Computed values

clean β-Ga₂O₃(010), reaction Ga* + 3 HCl(g) + 2 N2H4(g) → Ga vacancy holding 3 H + GaCl3(N2H4)2(g) at a top Ga atom (originally bonded to 3 O), 1.37 nm² cell
functional: ωB97M-V//r²SCAN+rVV10
remark: not checked against measurements; the surface is metastable, as it has a lower form
overall reaction energy per atom removed: -6.25 eV

perovskite BaTiO₃ with 1 K on the Ba site and 1 Ta on the Ti site in 8 formula units, one quasi-random cell, stress-free
functional: r²SCAN+rVV10
remark: not checked against measurements
energy relative to 0.875 perovskite BaTiO3 + 0.125 perovskite KTaO3: 27.7 meV per formula unit

amorphous SiO2 with 4.1 OH per nm², Si atom (in CH4Si; bonded to H and C, and to 2 O of the surface) of the adsorbed product of the step O-H* + O-SiH2Me* → (O)2SiHMe* + H2 (earlier: SiH3Me binds at O-H and loses H as H2), coverage 0.69 per nm²
functional: r²SCAN ΔSCF on r²SCAN+rVV10 geometries
remark: not checked against measurements; one small patch, and a learned potential made the glass; the surface is metastable, as it has a lower form; the product may have lower forms
core-level Si 2p3/2 binding-energy shift (relative to Si bonded to 3 H and C in gaseous SiH3Me): 1.27 eV
initial-state part of the Si 2p3/2 shift (relative to Si bonded to 3 H and C in gaseous SiH3Me): 1.94 eV
final-state (screening) part of the Si 2p3/2 shift (relative to Si bonded to 3 H and C in gaseous SiH3Me): -0.67 eV

pristine GaAs (110) facet, F atom (bonded to As of the surface) of reacted ClF3 (split into Cl (on As), F (on As) and 2 × F (on Ga)), coverage 0.74 per nm²
functional: r²SCAN ΔSCF on r²SCAN+rVV10 geometries
remark: its lab check passed, but had no case like this; other products may be lower
core-level F 1s binding energy (from the vacuum level of the adsorbate-free surface, calibrated to one measured line): 689.17 eV

otherwise adsorbate-free AlSb(110) surface, reaction C2H5* + H* → C2H6(g) (recombinative desorption) at two bonded surface atoms (Al-C2H5 and Sb-H), 1.61 nm² cell
functional: HSE06-D3(BJ)//r²SCAN+rVV10
remark: r2SCAN+rVV10 missed its lab check on barriers
activation barrier: 1.21 eV
reverse barrier (from the adsorbed products): 1.58 eV

amorphous indium gallium oxide with an atomic In:Ga ratio of 2:1, H atom (of a hydroxyl; nearest O at 0.972 and 2.20 Å; its O has In at 2.12 Å (which has 6 O), Ga at 2.17 Å (6 O), In at 2.52 Å (4 O)) at interstitial H (charge -1; as a hydroxyl; nearest metals In at 2.5 Å, Ga at 2.7 Å, In at 2.8 Å, In at 2.8 Å and Ga at 2.9 Å)
functional: LAK on r²SCAN geometries
remark: such values missed their lab check, which had only other elements; a learned potential made the glass; it may ionize in a larger cell; metals trap two of the electrons, and in HSE06 such forms are almost never as stable as charge +1; includes a lasting rearrangement of the glass
quadrupole coupling C_Q of ²H: 0.280 MHz
field-gradient asymmetry η: 0.03

reaction Ru(dmbd)(CO)3* → Ru(CO)3* + dmbd* on Al-terminated RuAl(100) precovered with 1.9 CH3CH(CH2)CH3 per nm², 1.61 nm² cell, dmbd: 2,3-dimethylbutadiene
functional: rev-vdW-DF2
remark: DFT didn't follow the whole path
Ru-C distance in the transition state (breaking bond): 2.20 Å
magnitude of the transition state's imaginary frequency (rigid slab): 98 cm-1
net Bader charge on the adsorbate in the transition state: -1.89 e
zero-point correction to the forward barrier: -0.05 eV

technetium-doped 2H-WSe₂ (P63/mmc) at a doping level of 6.7×10²⁰ atoms/cm³ (4.17% W-site substitution), bulk layered crystal, periodic array of neutral dopants, at the undoped r2SCAN+rVV10 lattice, site symmetry mm2, no spin-orbit coupling
functional: TASK on r²SCAN+rVV10 geometries
remark: not checked against measurements; another form is close in energy, and other methods may prefer it
mean energy of the minority-spin Tc d level in the conduction band (above the valence band edge): 1.56 eV
bottom of the minority-spin Tc d level in the conduction band (above the valence band edge): 1.24 eV
top of the minority-spin Tc d level in the conduction band (above the valence band edge): 1.84 eV
filling of the minority-spin Tc d level in the conduction band: 0.0 %
share on Tc of the minority-spin Tc d level in the conduction band: 32 %

lone aluminum adatom at an A step on Al(111) whose edge has titanium in every second site
functional: PBEsol
remark: the same calculation in r2SCAN+rVV10 missed its lab check on barriers; the added element's arrangement is assumed
hopping barrier along the step's foot: 0.649 eV
Ehrlich-Schwoebel barrier by a hop (descent saddle less terrace saddle): 0.174 eV

HfO₂ on In₃GaZn₂O₈ (both amorphous), O atom (bonded to 1 Zn at 1.98 Å and 3 Hf at 2.06 to 2.55 Å; 2.1 Å from the defect's centre; 1.8 Å into the amorphous HfO2 from the interface) at an O vacancy (charge 0; 0.1 Å into the amorphous HfO2 from the interface) in a stack
functional: PBEsol ΔSCF on HSE06 geometries
remark: atoms' shifts narrowly missed their lab check; one small model of the interface
core-level O 1s binding-energy shift (relative to the mean line inside the amorphous HfO2 without the defect): 0.20 eV
initial-state part of the O 1s shift (relative to the mean line inside the amorphous HfO2 without the defect): 0.53 eV
final-state (screening) part of the O 1s shift (relative to the mean line inside the amorphous HfO2 without the defect): -0.33 eV

amorphous indium gallium oxide with an atomic In:Ga ratio of 1:5, O atom (bonded to 2 In and 1 Ga; 3.55 Å from the defect) at interstitial H (charge +1; as a hydroxyl; nearest metals Ga at 2.4 Å, In at 2.6 Å, Ga at 2.7 Å, Ga at 2.9 Å and Ga at 3.0 Å)
functional: r²SCAN
remark: not checked against measurements; a learned potential made the glass; without the cell's charged background, about 0.2 eV higher per unit of positive charge; with the core hole its sign may differ
initial-state O 1s binding-energy shift (relative to its element's mean in the defect-free film): 0.13 eV
initial-state O 1s binding-energy shift (relative to the same atom without the defect): 0.07 eV

cubic Sc2O3 (Ia-3), F on O's site next to N on O's site, charge -1, C1 symmetry, atom: the defect's F, with 4 Sc as neighbours
functional: r²SCAN
on-site force constant (stiffest axis, with all other atoms held): 11.6 eV/Å²
on-site force constant (middle axis, with all other atoms held): 5.86 eV/Å²
on-site force constant (softest axis, with all other atoms held): 3.11 eV/Å²

interstitial Au in a-SiCN:H with 39 at.% H, charge +1, mean over cells' lowest sites
functional: r²SCAN
remark: this method missed its lab check; the glass is a bond-switching model
distance from Au to its nearest atom: 1.82 Å

cubic In₃AlAs₄ (P4̄3m), substitutional Bi on the In site (Bi_In), an ordered alloy, with the pure elements as reservoirs
functional: rev-vdW-DF2 with HSE06 band edges
remark: not checked against measurements
formation energy with Fermi level in mid gap: 1.48 eV
most stable charge with Fermi level in mid gap: 1 e

0.25 ML O(hcp)/Ru(0001)-(2×2), surface Ru atom (bonded to O and 9 Ru, and to O of the adsorbate; 1.1 Å below the adsorbate-free surface's top heavy atom) beside intact adsorbed 2,2,6,6-tetramethyl-3,5-heptanedione (enol), coverage 0.57 per nm²
functional: RPBE ΔSCF on r²SCAN+rVV10 geometries
remark: its lab check passed, but had no case like this
core-level Ru 3d5/2 binding energy (from the Fermi level, calibrated to one measured line): 280.07 eV
core-level Ru 3d5/2 binding-energy shift (relative to the substrate's own line): 0.08 eV

Ruddlesden-Popper-type Sr₄Ti₃O₁₀ with barium substituting for 4 of the strontium atoms in 2 formula units, lowest arrangement found, stress-free, space group Fmm2, the ideal Ruddlesden-Popper cell's axes a ≤ b
functional: PBEsol on r²SCAN+rVV10 geometries
remark: not checked against measurements
mean Born effective charge of Ti along a: 6.84 e
mean Born effective charge of Ti along b: 6.84 e
mean Born effective charge of Ti along c: 6.03 e
mean Born effective charge of O along a: -3.09 e
mean Born effective charge of O along b: -3.09 e
mean Born effective charge of O along c: -2.92 e

Si0.5Ge0.5(100), with OH on each dimer's Si and H on its Ge, on alternate sides of the row, band of the antisymmetric C-H stretch of CH3 bonded to N (the lower in wavenumber of 2 such; 8 modes per cell) at the reacting site after the step O-H* + Hf(NMe2)4 → O-Hf(NMe2)3* + HNMe2, 1.2 nm² cell
functional: PBEsol
remark: one random arrangement of the alloy; the product may have lower forms
harmonic wavenumber (intensity-weighted mean): 2919 cm-1

amorphous gallium zinc oxide with an atomic Ga:Zn ratio of 1:1, O atom (bonded to 3 Zn; to 4 Zn without the defect; 3.74 Å from the defect) at an O vacancy holding one H (charge +1; as H on metal; the missing O was bonded to 2 Ga and 2 Zn; nearest metals Ga at 1.8 Å, Ga at 2.1 Å, Zn at 2.4 Å, Zn at 2.4 Å and Zn at 3.5 Å)
functional: LAK on r²SCAN geometries
remark: such values missed their lab check; a learned potential made the glass; the sign means little, as η is near 1
quadrupole coupling C_Q of ¹⁷O: 4.11 MHz

CuCl (110) surface, reaction Cu(NMe3)* + NMe3(g) → Cu(NMe3)2* at a top Cu atom (originally bonded to 3 Cl), 1.60 nm² cell
functional: ωB97M-V//r²SCAN+rVV10
remark: not checked against measurements; the whole slab distorted, so it may not be the real surface
reaction energy of the ligand's uptake: -0.82 eV

amorphous Ga-Zn oxide (Ga:Zn = 2:1), O atom (bonded to 3 Ga; to 3 Ga and 1 Zn without the defect; 2.96 Å from the defect) at interstitial H (charge +1; as a hydroxyl; nearest metals Ga at 2.3 Å, Ga at 2.4 Å, Ga at 2.6 Å, Ga at 3.3 Å and Ga at 3.3 Å)
functional: r²SCAN
remark: such values missed their lab check; a learned potential made the glass
quadrupole coupling C_Q of ¹⁷O: 5.32 MHz
field-gradient asymmetry η: 0.54

c-boron nitride, substitutional Zr on the B site (Zr_B), neutral, 1 unpaired electron, 1e20 defects/cm³
functional: PBEsol (partly with r²SCAN force constants) + T-matrix and Boltzmann transport
remark: the same calculation in r2SCAN missed its lab check; leaves out scattering by the defect's spin or reorientation; from a small supercell, whose images affect the defect strongly; the force constants are rough; sensitive to a small gap between the defect's levels
reduction of the lattice thermal conductivity at 300 K: 70 %
added thermal resistivity at 300 K: 2.7 m K/kW

amorphous indium gallium oxide with an atomic In:Ga ratio of 3:1, In atom (bonded to 6 O at 2.10 to 2.39 Å), defect-free, quenched sample 7
functional: r²SCAN
remark: such values missed their lab check, which had only other elements; a learned potential made the glass
quadrupole coupling C_Q of ¹¹⁵In: -157 MHz
field-gradient asymmetry η: 0.53

bare Co(0001), I atom (bonded to Hf, and to 3 Co of the surface) of intact adsorbed HfI4, coverage 1.19 per nm²
functional: r²SCAN on r²SCAN+rVV10 geometries
Bader charge of I (ground state): -0.43 e
Bader charge of I (with the core hole, counting its charge): -0.03 e
adsorbate's gain of Bader electrons with the core hole (which overstates the charge transfer): 0.75

trigonal Ni₂Al₃ (P3̄m1), He bound to the Ni vacancy, He next to 8 Al and 5 Ni
functional: r²SCAN+rVV10 on rescaled r²SCAN geometries
remark: not checked against measurements; a site further from the vacancy may bind it more
binding energy of interstitial He to the vacancy (positive if they attract, without zero-point energy): 0.00 eV
binding energy of interstitial He to the vacancy (positive if they attract, with zero-point energy from r2SCAN): 0.01 eV

gas-phase dissociation AsH(NEtMe)2 → As(NEtMe)2 + H
functional: r²SCAN-D4//ωB97X-D3(BJ)
remark: not checked against measurements
bond dissociation energy at 0 K: 2.74 eV

Mn substituting for Al at the Σ11 (113)[1-10] symmetric tilt grain boundary in L12 Al3Sc, 0.9 solute atoms per nm²
functional: PBEsol
magnetic moment of the Mn solute: 3.18 μB

clean W(110) surface, band of the bend of CH bonded to two C and W (the 5th highest in wavenumber of 7 such; one mode per cell) at the reacting site after the step aniline → NHPh* + H* (aniline dissociates at a bond to H), 1.1 nm² cell
functional: rev-vdW-DF2
remark: such values missed their lab check in r2SCAN+rVV10; the product may have lower forms
harmonic wavenumber: 791 cm-1

interstitial O near the interface of HfSiO4 on Si(001), 7.8 Å into the Si from interface 2, the lower (001) face of Si against HfSiO4, bonded to 2 Si at charge 0
functional: r²SCAN
remark: one site in one model; shallow levels aren't counted
stable charge across the gap of Si: 0.00 e

C₂H₆/wz-ZnO(101̄0) (clean), coverage 0.75 per nm², intact
functional: r²SCAN+rVV10
net Bader charge on the adsorbate: 0.03 e
vacuum level shift on adsorption: -0.33 eV

TiN (Fm-3m), cleavage through a sheet of Cr on Ti sites in the (100) plane, 2.79 Cr per nm² or 1 per 4 primitive cells of the plane, neutral cell, cut between atomic planes 2.12 Å apart, with Ti and N outermost on both sides
functional: r²SCAN
remark: not checked against measurements
change in the rigid work of separation per Cr atom (from the pure crystal's): -0.39 eV
peak traction (in rigid separation): 31.7 GPa
relative change in the peak traction (from the pure crystal's): -1.0 %

the gas-phase dissociation Zr(GeH3)(NMe2)3 → Zr(GeH3)(NMe2)2 + NMe2
functional: B2GP-PLYP-D3(BJ)//ωB97X-D3(BJ)
remark: not checked against measurements
bond dissociation energy at 0 K: 4.18 eV

van der Waals heterostructure of monolayer SnSe₂ on polar monolayer In₂Te₃ (α-In₂Se₃ structure), 2×2 on √3×√3 cells, rotated by 30°, the polar layer strained to fit, as the polar layer's dipole switches from away from SnSe2 to toward it
functional: HSE06-D3(BJ) on r²SCAN+rVV10 geometries
remark: not checked against measurements; rough, as the gap is nearly or fully closed
change in energy: 0.86 meV/Å²
change in the electrostatic potential step (vacuum above minus below): 1.943 V